Simulation summary

Crystal; System; Theory; Remark; Binding energy Eb of the zirconium 3d5/2 level with respect to the vacuum level of the surface without adsorbates (calibrated to one measured line) [eV]
hydroxylated monoclinic ZrO2(-111) surface (4.5 bridging OH/nm²); "surface Zr atom (bonded to 6 O, and to Br of the adsorbate; 1.5 Å below the adsorbate-free surface's top heavy atom; one of 2 alike) beside the adsorbed product of the step O-H* + ZrBr4 → O-ZrBr3* + HBr, coverage 0.75 per nm²"; r²SCAN ΔSCF on r²SCAN+rVV10 geometries; "its lab check passed, but had no case like this; its calibration, in a metal, may not carry over; the product may have lower forms; less sure for a transition metal in a compound"; 185.92